DFT results

Calculations on Ga2CuPd2Y (space group P-3m1, #164) with r2SCAN-L yield a heat of formation of -0.62 eV/atom.
With GW (G0W0 from HSE06), we obtain for Ga2Cu2SO3 (space group Cm, #8) a calculated minimum direct band gap of 2.241 eV.
Calculations on rhombohedral vanadium trioxide (+0.8% axial strain in the [0001] direction) with DFT-PBEsol yield a density of electronic states g(E) within roughly 0.2 eV on either side of the Fermi level of 0.302 states/eV per atom, a spin polarization P close to the Fermi level of 11.20 % and a maximum local spin moment of 0.869 μ_B. Measurements on unstrained V2O3 (R-3c) find an ordered moment of 1.2 μB (for V).
With TM, we obtain for Al3GaInP5 (space group Imm2, #44) a heat of formation of -0.41 eV/atom.
With DFT-r2SCAN, we obtain for Ta5Ru (space group Cmmm) a resistivity ρ at 300 K of 14.2 uOhm cm.
With DFT-PBEsol, we obtain for CdHg4S5 (space group I-4) a Hill-averaged shear modulus G_H of 15.97 GPa, a Young's modulus E in the Hill approximation of 44.04 GPa, a second-order elastic constant C11 of 77.51 GPa, a second-order elastic constant C12 of 49.06 GPa, a second-order elastic constant C13 of 54.86 GPa and a second-order elastic constant C33 of 71.63 GPa.
Calculations on HgCd3MgSe5 (space group R3m, #160) with DFT-r2SCAN (remark: without LO-TO splitting) yield a highest phonon wavenumber at q = 0 (without LO–TO splitting) of 298 1/cm.
Calculations on ZnLaSn (space group I4/mmm) with SevenNet-0 (machine-learned potential) yield a heat of formation of -0.55 eV/atom.
Calculations on 4H-ZnS (space group P63mc) (-1.2% uniaxial strain along [11-20]) with B1WC yield a calculated bandgap energy of 3.22 eV. Experimentally, unstrained ZnS (4H, P63mc) has a band gap of 3.85 eV.
With DFT-PBEsol, we obtain for AuV (space group P21/m, #11) a minimum optical phonon frequency ω_min at the Γ point (imaginary modes negative) of 39.49 1/cm.
With DFT-HSE06, we obtain for Hg5S3Se2 (space group R3m, #160) (remark: doubtful: it includes the strain energy of another functional's geometry) a heat of formation of -0.27 eV/atom.
Calculations on CuIr2Ta (space group I4/mmm, #139) with PET-OMat-S (machine-learned potential) yield a minimum optical phonon frequency ω_min at the Γ point (imaginary modes negative) of 129.8 1/cm.